- TiVSi (P4/nmm, No. 129), +1% uniaxial strain along [100]: AM05 density of states N(E) averaged over approximately EF ± 0.2 eV 0.513 states/eV per atom, strain energy -0.152 meV atom⁻¹, uniaxial tensile stress (negative in compression) -0.388 GPa
- Ti3NiN (Cmcm, No. 63), on the lattice of Zr3NiN: r²SCAN density of states N(E) averaged over approximately EF ± 0.2 eV 0.816 states/eV per atom
- Co2CuAl3 (Cmmm, No. 65): mBEEF density of states N(E) averaged over approximately EF ± 0.2 eV 0.548 states/eV per atom
- SrCd4 (I4/mmm, No. 139): r2SCAN+rVV10 density of states N(E) averaged over approximately EF ± 0.2 eV 0.494 states/eV per atom